DFT results

1. Cu (copper) (space group Fm-3m), ordered alloy formed by replacing 1 out of every 16 Cu atoms with Ir, Cu15Ir, no net charge, symmetry Im-3m, stretched along [110], other stresses zero: PBEsol σ_true at 8.8% tensile strain 5.67 GPa, σ_true at 10% tensile strain 5.05 GPa
2. Al7 B1 N8 (space group Cm), cobalt interstitial (Co_{i}), atomically ordered alloy: r²SCAN with HSE06 band edges (remark: a lower state may be missing; such peaks were too low in GaN) PL band maximum ħω_max for radiative capture of a VBM hole in charge state 0 1.79 eV